Simulation summary

| Compound | Case | Functional | Remark | Result |
|---|---|---|---|---|
| AlMe3 adsorbed on bare Au(111) | coverage 0.86 per nm², intact | r²SCAN+rVV10 | the real surface's reconstruction is left out | deformation energy of the surface 0.15 eV; deformation energy of the adsorbate 1.82 eV; interaction energy of the deformed adsorbate and surface -2.99 eV; nonlocal dispersion term of the adsorption energy -0.55 eV |
| acetylacetone (enol) adsorbed on hydroxylated bixbyite In2O3(111), with 3.4 bridging OH per nm² | molecular adsorbate, areal density 0.56 nm⁻² | r²SCAN+rVV10 | at best metastable, as a reacted form is lower in r2SCAN+rVV10; a bond of the surface opens | deformation energy of the surface 1.54 eV; deformation energy of the adsorbate 2.16 eV; interaction energy of the deformed adsorbate and surface -5.02 eV; nonlocal dispersion term of the adsorption energy -0.61 eV |
| MeNH2 adsorbed on bare RuAl(110) | molecular adsorbate, areal density 1.00 nm⁻² | r²SCAN+rVV10 | - | deformation energy of the surface 0.08 eV; deformation energy of the adsorbate 0.02 eV; interaction energy of the deformed adsorbate and surface -1.46 eV; nonlocal dispersion term of the adsorption energy -0.23 eV |
| SiH2(NMe2)2 adsorbed on fluorinated α-Al2O3(0001), with 15.3 bridging F per nm² | molecular adsorbate, areal density 0.73 nm⁻² | r²SCAN+rVV10 | - | deformation energy of the surface 0.01 eV; deformation energy of the adsorbate 0.04 eV; interaction energy of the deformed adsorbate and surface -0.45 eV; nonlocal dispersion term of the adsorption energy -0.32 eV |
| aniline adsorbed on a free monolayer of WSe2 | coverage 0.66 per nm², intact | r²SCAN+rVV10 | - | deformation energy of the surface 0.00 eV; deformation energy of the adsorbate 0.00 eV; interaction energy of the deformed adsorbate and surface -0.62 eV; nonlocal dispersion term of the adsorption energy -0.40 eV |
| CO on the wurtzite ZnO (10-10) surface, bare | molecular adsorbate, areal density 0.75 nm⁻² | r²SCAN+rVV10 | - | deformation energy of the surface 0.18 eV; deformation energy of the adsorbate 0.00 eV; interaction energy of the deformed adsorbate and surface -0.85 eV; nonlocal dispersion term of the adsorption energy -0.12 eV; zero-point energy change on adsorption 0.05 eV; highest harmonic wavenumber of the adsorbate 2207 cm-1 |
| BH3/Si(100)-p(2×2), clean surface with buckled dimers | molecular adsorbate, areal density 0.85 nm⁻² | r²SCAN+rVV10 | partly dissociated, with a bond stretched by over 18% | deformation energy of the surface 0.23 eV; deformation energy of the adsorbate 1.88 eV; interaction energy of the deformed adsorbate and surface -4.30 eV; nonlocal dispersion term of the adsorption energy -0.11 eV; zero-point energy change on adsorption 0.08 eV; highest harmonic wavenumber of the adsorbate 2626 cm-1 |
| SiH4/cubic TaN(100) adsorption system (bare surface, distorted) | molecular adsorbate, areal density 0.65 nm⁻² | r²SCAN+rVV10 | distant slab atoms move, so it may depend on the cell's size; the thin slab distorts; the surface is metastable, as it has a lower form; at best metastable, as a reacted form is lower in r2SCAN+rVV10 | deformation energy of the surface 0.47 eV; deformation energy of the adsorbate 3.11 eV; interaction energy of the deformed adsorbate and surface -4.81 eV; nonlocal dispersion term of the adsorption energy -0.30 eV; zero-point energy change on adsorption 0.04 eV; highest harmonic wavenumber of the adsorbate 2118 cm-1 |
| dicobalt hexacarbonyl tert-butylacetylene adsorbed on α-cristobalite SiO2(101) with 4.9 Si-CH3 per nm² | coverage 0.61 per nm², intact | r²SCAN+rVV10 | - | deformation energy of the surface 0.01 eV; deformation energy of the adsorbate 0.02 eV; interaction energy of the deformed adsorbate and surface -0.58 eV; nonlocal dispersion term of the adsorption energy -0.45 eV |
| W(CO)6 adsorbed on Ru(0001), with a quarter layer of O in hcp hollows (2×2) | coverage 0.99 per nm², intact | r²SCAN+rVV10 | at best metastable, as a reacted form is lower in r2SCAN+rVV10 | deformation energy of the surface 0.97 eV; deformation energy of the adsorbate 2.86 eV; interaction energy of the deformed adsorbate and surface -6.84 eV; nonlocal dispersion term of the adsorption energy -1.16 eV |
| SiMe3(NHSiMe3) adsorbed on Ge(100)-(2×1), with one Cl on each dimer atom | molecular adsorbate, areal density 0.78 nm⁻² | r²SCAN+rVV10 | - | deformation energy of the surface 0.00 eV; deformation energy of the adsorbate 0.01 eV; interaction energy of the deformed adsorbate and surface -0.49 eV; nonlocal dispersion term of the adsorption energy -0.37 eV |
| SiH2Cl2 adsorbed on a free monolayer of MoS2 | coverage 0.72 per nm², intact | r²SCAN+rVV10 | - | deformation energy of the surface 0.00 eV; deformation energy of the adsorbate 0.00 eV; interaction energy of the deformed adsorbate and surface -0.32 eV; nonlocal dispersion term of the adsorption energy -0.24 eV; zero-point energy change on adsorption 0.01 eV; highest harmonic wavenumber of the adsorbate 2274 cm-1 |
| atomic H adsorbed on bare Pt(111) | coverage 0.94 per nm² | r²SCAN+rVV10 | the program warned about an electronic state | deformation energy of the surface 0.06 eV; interaction energy of the deformed adsorbate and surface -2.98 eV; nonlocal dispersion term of the adsorption energy -0.04 eV; zero-point energy change on adsorption 0.14 eV; highest harmonic wavenumber of the adsorbate 1060 cm-1 |
| (benzene)(1,3-cyclohexadiene)ruthenium adsorbed on bare TiN(100) | coverage 0.86 per nm², intact | r²SCAN+rVV10 | partly dissociated, with a bond stretched by over 18% | deformation energy of the surface 0.63 eV; deformation energy of the adsorbate 3.43 eV; interaction energy of the deformed adsorbate and surface -5.15 eV; nonlocal dispersion term of the adsorption energy -1.03 eV |
| H2S adsorbed on bare α-MoO3(010) | coverage 0.77 per nm², intact | r²SCAN+rVV10 | - | deformation energy of the surface 0.02 eV; deformation energy of the adsorbate 0.00 eV; interaction energy of the deformed adsorbate and surface -0.26 eV; nonlocal dispersion term of the adsorption energy -0.13 eV; zero-point energy change on adsorption 0.05 eV; highest harmonic wavenumber of the adsorbate 2715 cm-1 |
| Si(nPr)(OMe)3 adsorbed on β-Si3N4(0001) with 6.0 NH2 and 6.0 NH per nm² | molecular adsorbate, areal density 0.67 nm⁻² | r²SCAN+rVV10 | - | deformation energy of the surface 0.03 eV; deformation energy of the adsorbate 0.02 eV; interaction energy of the deformed adsorbate and surface -0.82 eV; nonlocal dispersion term of the adsorption energy -0.44 eV |
| tetramethylethylenediamine adsorbed on bare Cu(111) | molecular adsorbate, areal density 0.67 nm⁻² | r²SCAN+rVV10 | - | deformation energy of the surface 0.23 eV; deformation energy of the adsorbate 0.27 eV; interaction energy of the deformed adsorbate and surface -2.10 eV; nonlocal dispersion term of the adsorption energy -0.77 eV |
| Hf(NMe2)4 adsorbed on 4H-SiC(0001), with one H on each top Si atom | coverage 1.02 per nm², intact | r²SCAN+rVV10 | - | deformation energy of the surface 0.00 eV; deformation energy of the adsorbate 0.08 eV; interaction energy of the deformed adsorbate and surface -0.61 eV; nonlocal dispersion term of the adsorption energy -0.57 eV |
| CoCp(CO)2 adsorbed on bare bixbyite Y2O3(111) | molecular adsorbate, areal density 0.52 nm⁻² | r²SCAN+rVV10 | - | deformation energy of the surface 1.27 eV; deformation energy of the adsorbate 1.88 eV; interaction energy of the deformed adsorbate and surface -5.17 eV; nonlocal dispersion term of the adsorption energy -0.58 eV |
| CHF3/anatase-TiO2(101), clean surface | molecular adsorbate, areal density 0.86 nm⁻² | r²SCAN+rVV10 | - | deformation energy of the surface 0.05 eV; deformation energy of the adsorbate 0.05 eV; interaction energy of the deformed adsorbate and surface -0.62 eV; nonlocal dispersion term of the adsorption energy -0.19 eV; zero-point energy change on adsorption 0.02 eV; highest harmonic wavenumber of the adsorbate 3161 cm-1 |
| HfCl4 precursor or reactant on an unpassivated β-Ga2O3(010) surface | molecular adsorbate, areal density 0.73 nm⁻² | r²SCAN+rVV10 | the surface is metastable, as it has a lower form; at best metastable, as a reacted form is lower in r2SCAN+rVV10; a bond of the surface opens | deformation energy of the surface 1.84 eV; deformation energy of the adsorbate 2.92 eV; interaction energy of the deformed adsorbate and surface -8.65 eV; nonlocal dispersion term of the adsorption energy -0.56 eV; zero-point energy change on adsorption 0.04 eV; highest harmonic wavenumber of the adsorbate 391 cm-1 |
| O-adsorbed freestanding monolayer WS2 | coverage of 0.72 × 10¹⁴ cm⁻² | r²SCAN+rVV10 | - | deformation energy of the surface 0.08 eV; interaction energy of the deformed adsorbate and surface -3.33 eV; nonlocal dispersion term of the adsorption energy -0.08 eV; zero-point energy change on adsorption 0.08 eV; highest harmonic wavenumber of the adsorbate 1154 cm-1 |
| SiHMe3 adsorbed on hydroxylated monoclinic ZrO2(-111), with 4.5 bridging OH per nm² | molecular adsorbate, areal density 0.75 nm⁻² | r²SCAN+rVV10 | - | deformation energy of the surface 0.03 eV; deformation energy of the adsorbate 0.03 eV; interaction energy of the deformed adsorbate and surface -0.76 eV; nonlocal dispersion term of the adsorption energy -0.36 eV |
| acetylacetone (enol) adsorbed on Si0.5Ge0.5(100)-(2×1), with one Cl on each dimer atom | coverage 0.82 per nm², intact | r²SCAN+rVV10 | one random arrangement of the alloy | deformation energy of the surface 0.00 eV; deformation energy of the adsorbate 0.01 eV; interaction energy of the deformed adsorbate and surface -0.40 eV; nonlocal dispersion term of the adsorption energy -0.25 eV |
| atomic Cl adsorbed on GaN(0001), with OH on three in four of the top Ga atoms and H2O on the rest | coverage 0.95 per nm² | r²SCAN+rVV10 | the slab has an unscreened polarization field; the surface is metastable, as it has a lower form | deformation energy of the surface 0.36 eV; interaction energy of the deformed adsorbate and surface -1.25 eV; nonlocal dispersion term of the adsorption energy -0.13 eV; zero-point energy change on adsorption 0.02 eV; highest harmonic wavenumber of the adsorbate 180 cm-1 |
| MeSH adsorbed on bare Rh(111) | molecular adsorbate, areal density 1.01 nm⁻² | r²SCAN+rVV10 | at best metastable, as a reacted form is lower in r2SCAN+rVV10 | deformation energy of the surface 0.16 eV; deformation energy of the adsorbate 0.02 eV; interaction energy of the deformed adsorbate and surface -1.85 eV; nonlocal dispersion term of the adsorption energy -0.35 eV; zero-point energy change on adsorption 0.05 eV; highest harmonic wavenumber of the adsorbate 3146 cm-1 |
| ZnEt2 adsorbed on bare monoclinic HfO2(-111) | molecular adsorbate, areal density 0.76 nm⁻² | r²SCAN+rVV10 | - | deformation energy of the surface 0.31 eV; deformation energy of the adsorbate 0.52 eV; interaction energy of the deformed adsorbate and surface -2.47 eV; nonlocal dispersion term of the adsorption energy -0.61 eV |
| MoO2Cl2 on the bare cobalt (0001) surface | molecular adsorbate, areal density 1.19 nm⁻² | r²SCAN+rVV10 | partly dissociated, with a bond stretched by over 18%; at best metastable, as a reacted form is lower in r2SCAN+rVV10 | deformation energy of the surface 0.37 eV; deformation energy of the adsorbate 3.46 eV; interaction energy of the deformed adsorbate and surface -6.59 eV; nonlocal dispersion term of the adsorption energy -0.65 eV; zero-point energy change on adsorption -0.01 eV; highest harmonic wavenumber of the adsorbate 822 cm-1 |
| C6H5NH2 adsorbed on bare Ti(0001) | molecular adsorbate, areal density 0.84 nm⁻² | r²SCAN+rVV10 | the slab's magnetism is unchecked; the slab's magnetism is probably much exaggerated | deformation energy of the surface 0.49 eV; deformation energy of the adsorbate 6.21 eV; interaction energy of the deformed adsorbate and surface -10.80 eV; nonlocal dispersion term of the adsorption energy -0.71 eV |
| HF on a 2×2 InP(100) surface terminated in P dimers, one H per dimer | molecular adsorbate, areal density 0.72 nm⁻² | r²SCAN+rVV10 | - | deformation energy of the surface 0.02 eV; deformation energy of the adsorbate 0.01 eV; interaction energy of the deformed adsorbate and surface -0.41 eV; nonlocal dispersion term of the adsorption energy -0.08 eV; zero-point energy change on adsorption 0.04 eV; highest harmonic wavenumber of the adsorbate 3608 cm-1 |
| adsorbed Cl atom on the bare (110) surface of tungsten | coverage of 0.88 × 10¹⁴ cm⁻² | r²SCAN+rVV10 | - | deformation energy of the surface 0.10 eV; interaction energy of the deformed adsorbate and surface -4.53 eV; nonlocal dispersion term of the adsorption energy -0.20 eV; zero-point energy change on adsorption 0.03 eV; highest harmonic wavenumber of the adsorbate 271 cm-1 |
| adsorbed NO on the clean (001) surface of C54-TiSi2 | molecular adsorbate, areal density 0.64 nm⁻² | r²SCAN+rVV10 | the thin slab distorts; the surface is metastable, as it has a lower form; at best metastable, as a reacted form is lower in r2SCAN+rVV10 | deformation energy of the surface 0.27 eV; deformation energy of the adsorbate 1.85 eV; interaction energy of the deformed adsorbate and surface -5.90 eV; nonlocal dispersion term of the adsorption energy -0.15 eV; zero-point energy change on adsorption 0.06 eV; highest harmonic wavenumber of the adsorbate 907 cm-1 |